Calculations on K3CuC4N4 (R3c) with r2SCAN meta-GGA (remark: signs depend on the cell's orientation) yield a SHG coefficient d33 of -1.25 pm/V, a SHG coefficient d31 of 1.25 pm/V and a SHG coefficient d22 of -0.30 pm/V.

With r2SCAN meta-GGA, we obtain for AuSrBaAs (F-43m) (remark: signs depend on the cell's orientation) a SHG coefficient d14 of -41.3 pm/V.

With r2SCAN meta-GGA, we obtain for BiS2 (P21) (remark: signs depend on the cell's orientation) a SHG coefficient d22 of 94.5 pm/V, a SHG coefficient d23 of 33.3 pm/V, a SHG coefficient d16 of 15.6 pm/V and a SHG coefficient d14 of 0.01 pm/V.

Calculations on In5P3S3 (Pmm2) with r2SCAN meta-GGA (remark: signs depend on the cell's orientation) yield a SHG coefficient d31 of 39.6 pm/V, a SHG coefficient d32 of -32.1 pm/V and a SHG coefficient d33 of 6.08 pm/V.

With r2SCAN meta-GGA, we obtain for RbCu2VS4 (Ama2) (remark: signs depend on the cell's orientation) a SHG coefficient d33 of -9.85 pm/V, a SHG coefficient d32 of -8.78 pm/V and a SHG coefficient d31 of 6.02 pm/V.

With r2SCAN meta-GGA, we obtain for ZrCaO3 (R3c) (remark: signs depend on the cell's orientation) a SHG coefficient d33 of -6.14 pm/V, a SHG coefficient d22 of 1.66 pm/V and a SHG coefficient d31 of -0.12 pm/V.

With r2SCAN meta-GGA, we obtain for Ga2CaO4 (Ama2) (remark: signs depend on the cell's orientation) a SHG coefficient d33 of 1.48 pm/V, a SHG coefficient d32 of -0.70 pm/V and a SHG coefficient d31 of -0.43 pm/V.

With r2SCAN meta-GGA, we obtain for AlGaSr2S5 (Cmc21) (remark: signs depend on the cell's orientation) a SHG coefficient d31 of -5.42 pm/V, a SHG coefficient d33 of -2.62 pm/V and a SHG coefficient d32 of 0.70 pm/V.